| crystal | space group | theory | bulk modulus [GPa] |
|---|---|---|---|
| YBiO3 | R3c | DFT (r2SCAN) | 48 |
| cubic spinel CdIn2O4 | - | r2SCAN+rVV10 | 152 |
| Ba2WO5 | Pnma | DFT (r2SCAN) | 90 |
| VCoPt2 | P4/mmm | DFT (r2SCAN) | 219 |
| Sc2InS | R-3m | r2SCAN+rVV10 | 84 |
| YBi2O4Cl | P4/mmm | DFT (r2SCAN) | 77 |
| InMo3Te3 | P63/m | r2SCAN+rVV10 | 42 |
| Ti3ReRh2 | P4/mmm | DFT (r2SCAN) | 217 |
| Pb27Ti2TaO33 | P1 | r2SCAN+rVV10 | 43 |
| Ti3Ni2Zn3 | P-62m | DFT (r2SCAN) | 137 |
| NaRh2O4 | Pnma | DFT (r2SCAN) | 176 |
| Na7Ti16O32 | I-42m | DFT (r2SCAN) | 143 |
| AgZn2O(BO3) | P21/c | r2SCAN+rVV10 | 81 |
| Ca2Rh3Si5 | C2/c | DFT (r2SCAN) | 135 |
| FeCoSi2 | P21 | DFT-PBEsol | 234 |
| MgMo2O2(PO4)2 | P1 | r2SCAN+U | 90 |
| Cu2MgGeSe4 | I-42m | r2SCAN+rVV10 | 66 |
| K3Nd(PO4)2 | P21/m | DFT (r2SCAN) | 58 |
| TiCuGa2 | P4/mmm | DFT (r2SCAN) | 131 |
| Sc3SiS2 | C2/m | DFT (r2SCAN) | 93 |
| La2Rh6B | Fm-3m | DFT (r2SCAN) | 163 |
| chalcopyrite LiInTe2 | - | r2SCAN+rVV10 | 28 |
| CuGaGeS4 | I-4 | DFT (r2SCAN) | 52 |
| YCuOSe | P4/nmm | DFT-PBEsol | 93 |
| LiInW2O8 | C2/c | DFT (r2SCAN) | 101 |
| MAX-phase Nb2GeC | - | DFT-PBEsol | 208 |
| Y4In2O | P21/m | DFT (r2SCAN) | 58 |
| Nb4O5 | Cmmm | r2SCAN+rVV10 | 236 |
| Zr5SnSb3 | P63/mcm | DFT (r2SCAN) | 114 |
| Cs2Pd3Te4 | Fmmm | r2SCAN+rVV10 | 21 |
| LuNiO3 | Pnma | r2SCAN+rVV10 | 215 |
| NaCl-type TmSb | - | DFT (r2SCAN) | 68 |